Within r²SCAN, P on Si's site near Si on Co's site in cobalt monosilicide (space group #198) (remark: another form has nearly the same energy) is found to have a displacement of the P atom from the nearest ideal Si lattice site of 0.12 Å.